First-principles data

r2SCAN+rVV10 run on anatase TiO2 supercell of 16 formula units with 3 P and 1 Li substituting for Ti, minimum-energy configuration among those examined, at zero applied stress (remark: this method missed its lab check; the rutile cell can't hold a distortion that may lower it; these methods wrongly put other TiO2 phases below rutile) finished: energy relative to the rutile phase = 19.1 meV per formula unit
GGA-PBEsol run on V-doped anatase TiO2 (4 V on Ti sites and 1 Ti vacancy per 12 formula units), minimum-energy configuration among those examined, at zero applied stress (remark: the same calculation in r2SCAN+rVV10 missed its lab check; these methods wrongly put other TiO2 phases below rutile) finished: energy relative to the rutile phase = -49.1 meV per formula unit
DFT-LDA run on anatase TiO2 with 1 O replaced by S in a supercell of 16 formula units, unstressed (remark: the same calculation in r2SCAN+rVV10 missed its lab check; the rutile cell can't hold a distortion that may lower it; these methods wrongly put other TiO2 phases below rutile) finished: energy relative to the rutile phase = -26.8 meV per formula unit